Task: estimate the r2SCAN meta-GGA result for ZnGa3Al2As6 (P31m).
Answer: photon-energy span of the hyperbolic band 0.00 eV, chroma √(a*² + b*²) 11, L* value 57, a* (CIE 1976 L*a*b*) 1, CIELAB yellow-blue coordinate b* -11 and smallest principal plasma frequency ħω_p 2.22 eV

Task: estimate the r2SCAN meta-GGA result for BiGaO2 (#166).
Answer: photon-energy span of the hyperbolic band 1.01 eV, chroma √(a*² + b*²) 16, L* value 74, a* (CIE 1976 L*a*b*) 15, CIELAB yellow-blue coordinate b* -3 and smallest principal plasma frequency ħω_p 2.86 eV